First-principles data

## Na3Ba(O2)4 (I4/mmm)
r2SCAN meta-GGA results
magnetic polarization J: 0.21 T
Fermi-level spin polarization: -100 %

## cubic TaNb$_6$Sn (Pm$\bar{3}$)
r2SCAN meta-GGA results
real part ε$_1$ of the complex permittivity for 633 nm light: -3.9
absorptive part ε$_2$ of the complex permittivity for 633 nm light: 27